| formula | symmetry | system | theory | remark | result |
|---|---|---|---|---|---|
| orthorhombic Al1 Co1 Pt1 Ti1 | Pmmm | - | MACE-MPA-0 (machine-learned potential) | - | shear modulus (Hill average) 62.95 GPa; Young's modulus (Hill average) 169.7 GPa; Poisson's ratio (Hill average) 0.348; longitudinal speed of sound in a polycrystal 5.234 km/s; transverse speed of sound in a polycrystal 2.527 km/s; elastic Debye temperature 352.1 K |
| In3GaS4 | Cmmm | - | PBE | - | density of states within about 0.2 eV of the Fermi level 0.345 states/eV per atom |
| rhombohedral Al1 Au1 O2 | R-3m | - | PBE | - | elastic Debye temperature 412.6 K |
| W2MoGe3Si3 | I4mm | +1% biaxial strain in the (001) plane | WC | doubtful: the average over energy may be far from the value at the Fermi level itself, and can even change the other way | density of states within about 0.2 eV of the Fermi level 0.159 states/eV per atom |